Computed values

compound  symmetry  system  theory  remark  result
Nb2AgF12  P-1  -  rev-vdW-DF2  -  volume 14.6 Å³/atom
TaTiMoAl₈Ni  P3m1, no. 156  -  r²SCAN  -  volume 14.9 Å³/atom
PbMnBr4  P2/m  -  r2SCAN+D3(BJ)  -  energy of formation -1.32 eV/atom
NiAu₂  C2/m, no. 12  -  MACE-MPA-0 (machine-learned potential)  -  bulk modulus 144 GPa
HgZnSeTe(11-20) surface  P3m1, no. 156  6.4 Å thin film  HISS  -  computed smallest direct gap 2.379 eV
ScAu₈Ag₂  C2/m, no. 12  -  HSE  doubtful: it includes the strain energy of another functional's geometry  energy of formation -0.28 eV/atom
TiTaCo₂Al₄  Pmm2, no. 25  Mo_Ta, 1-in-4 replacement  GGA-PBEsol  -  density of states within about 0.4 eV of the Fermi level 0.533 states/eV per atom
Ca2Ag4ZnAl3  P-4m2  neutral Ag vacancy (site 3 of 3), 30-atom cell, from the pure elements  r²SCAN  -  defect formation energy 0.98 eV
calcium metagermanate perovskite(100) surface  Pnma, no. 62  5.3 Å thin film  HSE  -  computed smallest direct gap 4.080 eV
Cu2Sb-type MnAlGe  P4/nmm  Cu substituting for Mn, 1 in 8  TM  -  density of states within about 0.4 eV of the Fermi level 0.384 states/eV per atom; spin polarisation near the Fermi level 0.88 %; net spin moment of the cell 14.2 μB; largest spin moment on one atom 2.247 μB
Bi2S2Se  Immm  -  DFT-LDA  -  computed smallest direct gap 0.686 eV
epsilon-indium sulfide(10-10) surface  -  5.7 Å thin film  PET-OMAD-S (machine-learned potential)  -  surface energy 0.36 J/m2